First-principles data

[DFT-LDA] NbV2Mo in C2 (remark: doubtful: it includes the strain energy of another functional's geometry): ΔH_mix relative to V₃Mo (Immm) and Nb₃Mo (Immm) = 47.23 meV atom⁻¹